B2GP-PLYP-D3(BJ)//ωB97X-D3(BJ) predicts that the gas-phase dissociative ionization e⁻ + Ti(OtBu) → Ti + OtBu⁺ (rearranged) + 2 e⁻ (remark: not checked against measurements; a ground state's spin is unsure; spin-contaminated) has a thermochemical reaction threshold ΔE(0 K) of 9.79 eV.